Simulation summary

first saddle point along the path for aqueous-phase Si–N cleavage by OH⁻ in a Si(NH2)3–NH2 cluster representing silicon nitride, 3 further explicit waters, etchant at 1 mol/L, associative path; at this point: Si-O forms
functional: ωB97M-V/SMD//B3LYP-D4
Si(central)–N(leaving) Wiberg index: 0.74
IAO atomic charge at the Si centre: 1.70 e
IAO charge on the leaving N: -1.02 e
WBI(Si–O, forming): 0.18

the second transition state in the aqueous cleavage of the Si-N bond of Si(NH2)F2-N(SiH3)2 (a cluster model of silicon nitride) by OH⁻, 3 further explicit waters, etchant at 1 mol/L, associative path; at this point: 2 H transfers
functional: ωB97M-V/SMD//B3LYP-D4
Si(central)–N(leaving) Wiberg index: 0.73
IAO atomic charge at the Si centre: 1.90 e
IAO charge on the leaving N: -1.32 e

first intermediate in the aqueous cleavage of the Si-N bond of Si(OSiH3)2(NH2)-NHSiH3 (a cluster model of silicon oxynitride) by HF, 3 further explicit waters, etchant at 1 mol/L, associative path; at this point: adduct
functional: ωB97M-V/SMD//B3LYP-D4
Si(central)–N(leaving) Wiberg index: 0.80
IAO atomic charge at the Si centre: 1.83 e
IAO charge on the leaving N: -1.18 e
Si–F Wiberg index for the newly created bond: 0.47

first saddle point along the path for aqueous-phase Si–N cleavage by OH⁻ in a Si(NHSiH3)(NH2)2–NH2 cluster representing silicon nitride, 3 further explicit waters, etchant at 1 mol/L, associative path; at this point: Si-O forms
functional: ωB97M-V/SMD//B3LYP-D4
Si(central)–N(leaving) Wiberg index: 0.81
IAO atomic charge at the Si centre: 1.71 e
IAO charge on the leaving N: -1.04 e
WBI(Si–O, forming): 0.18

the first transition state in the aqueous cleavage of the Si-N bond of Si(NH2)F2-NHSiH3 (a cluster model of silicon nitride) by HF2⁻, 3 further explicit waters, etchant at 1 mol/L, associative path; at this point: Si-F forms and H transfer
functional: ωB97M-V/SMD//B3LYP-D4
Si(central)–N(leaving) Wiberg index: 0.81
IAO atomic charge at the Si centre: 1.94 e
IAO charge on the leaving N: -1.20 e
WBI(Si–F, forming): 0.14

the second transition state in the aqueous cleavage of the Si-N bond of SiF3-N(SiH3)2 (a cluster model of silicon nitride) by water (helped by H2PO4⁻), 3 further explicit waters, etchant at 1 mol/L, associative path; at this point: Si-O forms
functional: ωB97M-V/SMD//B3LYP-D4
Si(central)–N(leaving) Wiberg index: 0.68
IAO atomic charge at the Si centre: 1.92 e
IAO charge on the leaving N: -1.34 e
WBI(Si–O, forming): 0.10

second intermediate in the aqueous cleavage of the Si-N bond of Si(OH)3-NHSiH3 (a cluster model of silicon nitride) by water (helped by acetic acid), 3 further explicit waters, etchant at 1 mol/L, associative path; at this point: adduct
functional: ωB97M-V/SMD//B3LYP-D4
Si(central)–N(leaving) Wiberg index: 0.37
IAO atomic charge at the Si centre: 1.85 e
IAO charge on the leaving N: -0.94 e

fourth intermediate in the aqueous cleavage of the Si-N bond of Si(NH2)2F-NHSiH3 (a cluster model of silicon nitride) by HF with HCl, 3 further explicit waters, etchant at 1 mol/L, its parts already together, associative path; at this point: adduct
functional: ωB97M-V/SMD//B3LYP-D4
Si(central)–N(leaving) Wiberg index: 0.48
IAO atomic charge at the Si centre: 1.86 e
IAO charge on the leaving N: -0.95 e
Si–O Wiberg index for the newly created bond: 0.60

fourth transition state in the aqueous cleavage of the Si-N bond of SiF-NH at a corner of the cage Si4(NH)6, whose other corners bear H (a cluster model of silicon nitride) by water (helped by H3PO4), 3 further explicit waters, etchant at 1 mol/L, associative path; at this point: Si-N breaks
functional: ωB97M-V/SMD//B3LYP-D4
Si(central)–N(leaving) Wiberg index: 0.19
IAO atomic charge at the Si centre: 1.87 e
IAO charge on the leaving N: -1.00 e

INT2 for Si–N cleavage by H3PO4 in the SiBN cluster model Si(NH2)3-NHBH2 in aqueous solution, 3 further explicit waters, etchant at 1 mol/L, associative path; at this point: adduct
functional: ωB97M-V/SMD//B3LYP-D4
Si(central)–N(leaving) Wiberg index: 0.37
IAO atomic charge at the Si centre: 1.77 e
IAO charge on the leaving N: -0.82 e
Si–O Wiberg index for the newly created bond: 0.72

sixth transition state in the aqueous cleavage of the Si-N bond of Si(NH2)2(OH)-NHSiH3 (a cluster model of silicon nitride) by two HF, 3 further explicit waters, etchant at 1 mol/L, its parts already together, associative path; at this point: Si-N breaks
functional: ωB97M-V/SMD//B3LYP-D4
Si(central)–N(leaving) Wiberg index: 0.16
IAO atomic charge at the Si centre: 1.87 e
IAO charge on the leaving N: -0.99 e

transition state of the first step of aqueous silicon–nitrogen bond cleavage by H2SO4 in the silicon nitride model compound Si(NH2)2F–NHSiH3, 3 further explicit waters, etchant at 1 mol/L, its parts already together, associative path; at this point: Si-O forms
functional: ωB97M-V/SMD//B3LYP-D4
Si(central)–N(leaving) Wiberg index: 0.86
IAO atomic charge at the Si centre: 1.89 e
IAO charge on the leaving N: -1.20 e
WBI(Si–O, forming): 0.05

second transition state in the aqueous cleavage of the Si-N bond of SiH-NH at a corner of the cage Si4(NH)6, whose other corners bear H (a cluster model of silicon nitride) by HF, 3 further explicit waters, etchant at 1 mol/L, associative path; at this point: Si-N breaks
functional: ωB97M-V/SMD//B3LYP-D4
Si(central)–N(leaving) Wiberg index: 0.21
IAO atomic charge at the Si centre: 1.56 e
IAO charge on the leaving N: -0.99 e

first intermediate of aqueous Si-N bond cleavage by H2O, assisted by H3PO4, in Si(NHSiH3)(NH2)2-NHSiH3 (silicon nitride cluster model), 3 further explicit waters, etchant at 1 mol/L, associative path; at this point: adduct
functional: ωB97M-V/SMD//B3LYP-D4
Si(central)–N(leaving) Wiberg index: 0.74
IAO atomic charge at the Si centre: 1.72 e
IAO charge on the leaving N: -1.20 e
Si–O Wiberg index for the newly created bond: 0.39

second transition state of Si-N bond rupture in the wet etching of SiCN by aqueous HF2⁻ (cluster model Si(NH2)3-NHCH3), 3 further explicit waters, etchant at 1 mol/L, associative path; at this point: Si-N breaks
functional: ωB97M-V/SMD//B3LYP-D4
Si(central)–N(leaving) Wiberg index: 0.08
IAO atomic charge at the Si centre: 1.83 e
IAO charge on the leaving N: -0.68 e

the third intermediate in the aqueous cleavage of the Si-N bond of Si(NH2)2(OH)-NHSiH3 (a cluster model of silicon nitride) by water, 3 further explicit waters, in pure water, associative path; at this point: adduct
functional: ωB97M-V/SMD//B3LYP-D4
Si(central)–N(leaving) Wiberg index: 0.44
IAO atomic charge at the Si centre: 1.78 e
IAO charge on the leaving N: -0.95 e